GGA-PBEsol predicts that the (110) surface plane of ytterbium dihydride (space group Pnma) (4.4 Å film) has a vertical distance between the film's topmost and bottommost nuclei of 4.180 angstrom and a minimum interatomic distance of 2.119 angstrom. GGA-PBE predicts that the (11-20) surface of Ni2H (space group R-3m) (5.1 Å film) has a vertical distance between the film's topmost and bottommost nuclei of 3.849 angstrom and a minimum interatomic distance of 1.715 angstrom. GGA-PBEsol predicts that the (0001) surface plane of Ga2Li3 (space group R-3m) (13.8 Å film) has a vertical distance between the film's topmost and bottommost nuclei of 12.55 angstrom and a minimum interatomic distance of 2.558 angstrom. GGA-PBEsol gives the (110) surface plane of calcium hydride (space group Fm-3m) (11.4 Å film) a vertical distance between the film's topmost and bottommost nuclei of 9.522 angstrom and a minimum interatomic distance of 2.227 angstrom. GGA-PBE predicts that the (11-20) surface plane of Ga2SrH2 (space group P-3m1) (6.7 Å film) has a vertical distance between the film's topmost and bottommost nuclei of 4.516 angstrom and a minimum interatomic distance of 1.737 angstrom. r²SCAN predicts that the (001) surface plane of cotunnite-type strontium hydride (space group Pnma) (14.4 Å film) has a vertical distance between the film's topmost and bottommost nuclei of 13.13 angstrom and a minimum interatomic distance of 2.389 angstrom. GGA-PBEsol predicts that the (10-10) surface plane of MgSr2H6 (space group P-3m1) (14.1 Å film) has a vertical distance between the film's topmost and bottommost nuclei of 12.77 angstrom and a minimum interatomic distance of 1.891 angstrom. GGA-PBEsol gives the (001) surface plane of gold (space group I4/mmm) (7.2 Å film) a vertical distance between the film's topmost and bottommost nuclei of 5.632 angstrom. GGA-PBEsol predicts that the (110) surface plane of fluorite-type lutetium dihydride (5.3 Å film) has a vertical distance between the film's topmost and bottommost nuclei of 3.734 angstrom and a minimum interatomic distance of 2.047 angstrom. GGA-PBEsol predicts that the (110) surface plane of fluorite-type lanthanum dihydride (9.9 Å film) has a vertical distance between the film's topmost and bottommost nuclei of 7.825 angstrom and a minimum interatomic distance of 2.288 angstrom. GGA-PBE predicts that the (110) surface of diaspore (HAlO2) (space group Pnma) (4.1 Å film) has a vertical distance between the film's topmost and bottommost nuclei of 3.703 angstrom and a minimum interatomic distance of 0.982 angstrom. GGA-PBEsol predicts that the (11-20) surface of Li2ClBr (space group P3m1) (8.0 Å film) has a vertical distance between the film's topmost and bottommost nuclei of 6.459 angstrom.